DFT results

- trigonal Fe₉In₂GeC₃ (P3̄m1): DFT-PBE magnetic moment per atom 0.80 μB/atom
- VO2, (100) film, about 11 Å thick, with S for the outermost O: vdW-DF2 magnetic moment per atom 0.33 μB/atom
- orthorhombic Mo₂Fe (Fmmm): DFT-PBE magnetic moment per atom 0.71 μB/atom
- WRuO4, (100) film, about 10 Å thick ({110} on the underlying tetragonal axes), with S for the outermost O: hybrid DFT (HSE06) magnetic moment per atom 0.21 μB/atom
- TiO2, (110) film, about 10 Å thick, with S for the outermost O: DFT (r2SCAN) magnetic moment per atom 0.02 μB/atom
- B27 FeB, (0 0 1)-oriented surface, thickness t = 6.0 Å: DFT-PBE magnetic moment per atom 0.91 μB/atom
- tetragonal VNbO₄ (I4̄m2), (1 0 0)-oriented surface, thickness t = 7.8 Å: DFT-PBE magnetic moment per atom 0.33 μB/atom
- monoclinic FePtPd₂Ni₂ (C2), (1 0 0)-oriented surface, thickness t = 6.5 Å: DFT-PBE magnetic moment per atom 0.93 μB/atom
- orthorhombic IrRu₂Fe₆Ni₃ (Cmmm): DFT-PBE magnetic moment per atom 1.33 μB/atom
- MnVO₄, thin (100)-oriented layer, film thickness ca. 10 Å, Miller indices {110} referred to the underlying tetragonal lattice: DFT-PBE magnetic moment per atom 0.66 μB/atom
- TiAl, thin (110)-oriented layer, ≈8-Å-thick layer, film plane {100} in the underlying cubic frame, outermost Al exchanged for Hg: DFT (LDA) magnetic moment per atom 0.00 μB/atom
- CrTaO4 (I41md): DFT-PBEsol magnetic moment per atom 0.50 μB/atom
- monoclinic Mn₂AlAs (P2₁), (1 0 0)-oriented surface, thickness t = 14.1 Å: DFT (LDA) magnetic moment per atom 0.99 μB/atom
- MnFe2 (P-3m1): DFT-PBEsol magnetic moment per atom 1.62 μB/atom
- B20 MnSi (P2₁3): DFT-PBEsol magnetic moment per atom 0.45 μB/atom; vs experiment: saturation moment per atom = 0.2 μB (magnetization measurement)
- CrSn₂, thin (0001)-oriented layer, roughly 10 Å in thickness, outermost Cr sites occupied by Mo: DFT-PBEsol magnetic moment per atom 0.48 μB/atom
- CoNi3B2 (Fmm2), (110) surface, 7.3 Å film: DFT (LDA) magnetic moment per atom 0.14 μB/atom
- 2H-BaCoO3 (P63/mmc): AM05 magnetic moment per atom 0.20 μB/atom
- PdNi₅, thin (100)-oriented layer, ≈8-Å-thick layer, film plane {110} in the underlying cubic frame, outermost Ni exchanged for Mn: DFT (r2SCAN) magnetic moment per atom 1.82 μB/atom
- tetragonal RuIrCo₃ (I4mm), (1 1 0)-oriented surface, thickness t = 7.4 Å: DFT (r2SCAN) magnetic moment per atom 1.34 μB/atom
- tetragonal YTiSi (P4/nmm): BLYP magnetic moment per atom 0.00 μB/atom
- CoAg (P-6m2), (11-20) surface, 8.1 Å film: RPBE magnetic moment per atom 0.86 μB/atom
- Fe5Ni3B4 (Pm): DFT (r2SCAN) magnetic moment per atom 1.07 μB/atom
- monoclinic Co₂Cu (P2/m): DFT-PBE magnetic moment per atom 1.12 μB/atom
- monoclinic CoFe (P2₁/m): DFT-PBE magnetic moment per atom 2.22 μB/atom; vs experiment: CoFe (CsCl type (B2), Pm-3m): saturation moment per atom = 2.35 μB (atomically ordered)
- VCl₃, nanosheet: RPBE magnetic moment per atom 0.50 μB/atom
- tetragonal CoCu₂ (I4/mmm): DFT-PBE magnetic moment per atom 0.54 μB/atom
- alpha-Fe, (1 1 1)-oriented surface, thickness t = 12.1 Å: DFT-PBEsol magnetic moment per atom 2.35 μB/atom
- orthorhombic RhCo (Pmmn), (1 0 0)-oriented surface, thickness t = 6.5 Å: DFT (r2SCAN) magnetic moment per atom 1.51 μB/atom
- Au, (111) film, about 12 Å thick, with Fe for the outermost Au: AM05 magnetic moment per atom 1.26 μB/atom
- FePtNi2 (Pmmm), (110) surface, 6.3 Å film: DFT-PBEsol magnetic moment per atom 1.19 μB/atom
- PrHg2 (P6/mmm): DFT-PBE (remark: not the ground state) magnetic moment per atom 0.90 μB/atom